r2SCAN predicts that Dion–Jacobson perovskite Nb3Sr2RbO10 has an ab-plane effective electron mass of 0.30 mₑ.
r2SCAN predicts that Pd6CuIn (space group P4/mmm) has a DOS at the Fermi level of 0.92 per eV per atom.
r2SCAN predicts that Pd8In2Sn (space group C2/m) has a V/N of 16.2 Å³/atom.
r2SCAN+rVV10 gives Ba2SbTeSe5 (space group Cmc21) a N(EF) including spin-orbit coupling of 0.11 per eV per atom.
In experiments on NaNbO3 (perovskite type), the density is 4.556 g/cm³ (X-ray cell volume). r2SCAN predicts that sodium niobium oxide (NaNbO3) (space group Pna21) has a density of 4.60 g cm⁻³.
r2SCAN+U+rVV10 predicts that CuAgK2Cl5 (space group Cmc21) has a principal component of the electric field gradient at the silver site of -6.79 ×10²¹ V/m², an EFG asymmetry parameter η at the Ag site of 0.71, a principal component of the electric field gradient at the copper site of -12.1 ×10²¹ V/m², an EFG asymmetry parameter η at the Cu site of 0.10, an absolute value of the nuclear quadrupole coupling constant of copper of 64.2 MHz and a highest NQR transition frequency for Cu of 32.2 MHz.
r2SCAN gives InRh2Gd (space group P4/mmm) a number of 5s electrons per indium atom in filled states of 1.0, an occupied In 5s band center relative to the Fermi level of -6.71 eV, a number of 5p electrons per indium atom in filled states of 2.1 and an occupied In 5p band center relative to the Fermi level of -3.20 eV.
r2SCAN+U shifted to the HSE06 gap predicts that Ti2Ni3Li5O10 (space group P-1) has a refractive index extrapolated to infinite wavelength of 2.32, an ε∞ of 5.36, a n(589 nm) of 3.06, a birefringence Δn at long wavelengths of 0.579, a birefringence at 589 nm of 1.923 and an absorption threshold for vertical transitions at α = 1 μm⁻¹ of 2.02 eV.
r2SCAN+rVV10 gives PaIn3Pb2Te6 (space group C2/m) a NN Pa–Te separation of 3.02 Å, a NN Pb–Te separation of 3.24 Å and a NN In–Te separation of 3.26 Å.
r2SCAN predicts that Sn2InLa5 (space group I4/mcm) has a N(EF) including spin-orbit coupling of 0.75 per eV per atom.
r2SCAN gives Ni2Hf6S (space group C2/m) a N(EF) including spin-orbit coupling of 0.75 per eV per atom and a cohesive energy per atom with spin-orbit coupling (SOC) of 5.92 eV atom⁻¹.
r2SCAN gives nickeline (nickel monoarsenide) (space group P63/mmc) an average Bader volume per Ni atom of 10.9 Å³ and an average Bader volume per As atom of 17.3 Å³.
r2SCAN+rVV10 gives NiPo2 (space group P-3m1) a ratio of absorption cross-section to particle volume for a small sphere suspended in water at wavelengths of 400 to 700 nm of 20 μm²/μm³ and a ratio of absorption cross-section to particle volume for a small sphere suspended in water at wavelengths of 700 to 1350 nm of 4.0 μm²/μm³.
r2SCAN predicts that Al5TiSc4 (space group P4/mmm) has a resistivity–mean free path product along the worst axis of 36.1 ×10⁻¹⁶ Ω m².
HSE06 predicts that CeFr3F6 (space group C2/m) has a max. abs. magnetic moment per Ce atom (within atomic spheres) of 0.93 Bohr magnetons.
r2SCAN predicts that Ni2PdPt3 (space group P4/mmm) has a spectral reflectance R(λ) at 450 nm of 66 %, a spectral reflectance R(λ) at 550 nm of 68 %, a spectral reflectance R(λ) at 633 nm of 72 % and a spectral reflectance R(λ) at 650 nm of 73 %.
r2SCAN predicts that Ir4YLa2Ge3 (space group P-4m2) has a CIE L* of 74, a redness (a*) of -5, a CIE b* of 1 and a C* of 5.
r2SCAN gives Pd2ScSb (space group Fm-3m) a CIE L* of 77, a redness (a*) of 3, a CIE b* of 17 and a C* of 17.
r2SCAN predicts that AlCuPtHf (space group F-43m) has a N(EF) including spin-orbit coupling of 0.32 per eV per atom and a cohesive energy per atom with spin-orbit coupling (SOC) of 5.45 eV atom⁻¹.
r2SCAN gives Cs3TmP2O8 (space group P-3m1) a valence-band separation Ev1 − Ev2 of 0.00 eV.
r2SCAN predicts that Tc2NbZr (space group P4/mmm) has a number of 4d electrons per zirconium atom in filled states of 3.0, an occupied Zr 4d band center relative to the Fermi level of -2.12 eV, a number of 4d electrons per niobium atom in filled states of 4.1, an occupied Nb 4d band center relative to the Fermi level of -2.53 eV, a number of 4d electrons per technetium atom in filled states of 6.2 and an occupied Tc 4d band center relative to the Fermi level of -2.04 eV.
r2SCAN gives ZnRh7 (space group Fm-3m) an unscreened intraband plasma energy of 7.65 eV, a lowest plasmon excitation energy of 21.40 eV, a quasi-static Q_LSPR (−ε1/ε2) at 633 nm of 1.5, an absorptance averaged over the solar spectrum in the opaque limit of 18 %, a luminous transmittance of a 10 nm thick film of 16 % and an average interband contribution to Im(ε) in the 800–2500 nm range of 70.
r2SCAN predicts that Bi6TiV2O16 (space group C2) has an average Bader volume per Bi atom of 18.8 Å³, an average Bader volume per Ti atom of 6.9 Å³, an average Bader volume per V atom of 7.5 Å³ and an average Bader volume per O atom of 14.3 Å³.
r2SCAN gives AcInO2Se (space group P21/m) a valence-band separation Ev1 − Ev2 of 0.01 eV.